O-deficient site (V_O) with added F close to the a-La2O3/a-SiO2 interface, z = 0.3 Å into amorphous SiO2, with z = 0 at interface 1 by HISS (remark: one site in one model; includes a wider rearrangement of the stack; its depth differs with its charge; the same calculation in HSE06 missed its lab check) -> trap energy E_T − E_V for the +1/-1 transition, with respect to the a-La2O3 valence band 4.28 eV